Calculated properties

We ran HSE06 on Ag(BF₄)F [C2/c] and found that its calculated least direct gap is 2.99 eV.

When Na₃LiNiTeO₆ [C2] is calculated with HSE06, the calculated least direct gap is 4.10 eV and the calculated band gap with spin-orbit coupling is 4.05 eV.

We ran HSE06 on Na2UO2Se2 [C2/m] and found that its calculated least direct gap is 2.04 eV, its calculated band gap with spin-orbit coupling is 1.61 eV and its calculated least direct gap with spin-orbit coupling is 1.67 eV.

We ran HSE06 on C₃₀H₂₂Cl₆N₆Pd [P1̄] and found that its calculated least direct gap is 2.45 eV and its calculated band gap with spin-orbit coupling is 2.42 eV.

When MgInF₃ [Pm3̄m] is calculated with r²SCAN, the calculated least direct gap is 3.44 eV.

When CaPdF4 [I4/mcm] is calculated with GW (G0W0 from r²SCAN), the calculated least direct gap is 4.91 eV, the quasiparticle weight at valence top is 0.77, the quasiparticle weight at conduction bottom is 0.77, the calculated band gap with spin-orbit coupling is 4.88 eV and the calculated least direct gap with spin-orbit coupling is 4.88 eV.

When NaBiCd2Cl8 [P2/m] is calculated with r²SCAN+rVV10, the calculated least direct gap is 3.62 eV and the calculated band gap with spin-orbit coupling is 2.79 eV.

When Sr₂Bi₃V₃O₁₄ [P1̄] is calculated with r²SCAN, the calculated least direct gap is 3.36 eV and the calculated band gap with spin-orbit coupling is 3.15 eV.

We ran HSE06 on Rb₃Bi₂SbTe₆ [C2/m] and found that its calculated least direct gap is 1.52 eV, its calculated band gap with spin-orbit coupling is 0.80 eV and its calculated least direct gap with spin-orbit coupling is 0.97 eV.

We ran HSE06 on TeSe₂ [R3̄m] and found that its calculated least direct gap is 0.43 eV, its calculated band gap with spin-orbit coupling is 0.25 eV and its calculated least direct gap with spin-orbit coupling is 0.25 eV.

When Np(OH)2Cl [P21/m] is calculated with HSE06, the calculated least direct gap is 3.67 eV.

When gamma0-lithium magnesium orthosilicate is calculated with HSE06, the calculated least direct gap is 6.67 eV and the calculated band gap with spin-orbit coupling is 6.67 eV.

When Tl₂MnI₂Br₂ [C2/m] is calculated with HSE06, the calculated least direct gap is 3.38 eV and the calculated band gap with spin-orbit coupling is 3.10 eV.

When SrTe₂O₆ [P312] is calculated with HSE06, the calculated least direct gap is 3.76 eV, the calculated band gap with spin-orbit coupling is 3.19 eV and the calculated least direct gap with spin-orbit coupling is 3.58 eV.

When Na₅CuF₈ [Cmmm] is calculated with HSE06, the calculated least direct gap is 3.99 eV.

When holmium(III) bromide [C2/m] is calculated with HSE06 (remark: 4f levels left out), the calculated least direct gap is 4.92 eV.

When Rb₂MnSe₂ [Ibam] is calculated with HSE06, the calculated least direct gap is 3.29 eV.

We ran HSE06 on Ca₅Ge₂N₆ [C2/m] and found that its calculated least direct gap is 3.56 eV and its calculated band gap with spin-orbit coupling is 3.42 eV.

When zinc-blende cadmium(II) selenide is calculated with HSE06, the calculated least direct gap is 1.52 eV, the calculated band gap with spin-orbit coupling is 1.39 eV and the calculated least direct gap with spin-orbit coupling is 1.39 eV. When it is measured, the band gap is 1.7 eV (zincblende, 300 K) and the band gap is 1.7 eV (sphalerite, 300 K, direct).

We ran HSE06 on monoclinic CDP [P2₁/m] and found that its calculated least direct gap is 7.19 eV and its calculated band gap with spin-orbit coupling is 7.10 eV.

We ran HSE06 on Zr₃O₃N₂ [Cm] and found that its calculated least direct gap is 4.12 eV and its calculated band gap with spin-orbit coupling is 3.87 eV.

We ran HSE06 on Ag₈SeCl₆ [R3̄] and found that its calculated least direct gap is 1.68 eV and its calculated band gap with spin-orbit coupling is 1.38 eV.

When RbLa2Br6 [C2/m] is calculated with r²SCAN+rVV10, the calculated least direct gap is 0.69 eV.

When Ag2SnTe2 [C2/c] is calculated with r²SCAN+rVV10, the calculated least direct gap is 0.45 eV and the calculated band gap with spin-orbit coupling is 0.36 eV.

When La₂OSe₂ [Pnma] is calculated with HSE06, the calculated least direct gap is 2.56 eV and the calculated band gap with spin-orbit coupling is 2.53 eV.

When BaYMnSe₄ [P1̄] is calculated with HSE06, the calculated least direct gap is 0.96 eV.

When CsLiBaP2O7 [P21/c] is calculated with r²SCAN, the calculated least direct gap is 5.66 eV.

We ran HSE06 on Li₃Tl₂NiO₆ [C2/m] and found that its calculated least direct gap is 2.23 eV and its calculated band gap with spin-orbit coupling is 2.03 eV.

We ran HSE06 on RaSrMnAmO₆ [F4̄3m] and found that its calculated least direct gap is 2.22 eV.

When ZnAlON [Pca21] is calculated with r²SCAN, the calculated least direct gap is 1.86 eV.

When Yb(SeO3)F [P21/c] is calculated with HSE06, the calculated least direct gap is 4.01 eV.

We ran HSE06 on Rb₃KAu₂Sb₂ [Pm] and found that its calculated least direct gap is 1.58 eV, its calculated band gap with spin-orbit coupling is 1.51 eV and its calculated least direct gap with spin-orbit coupling is 1.51 eV.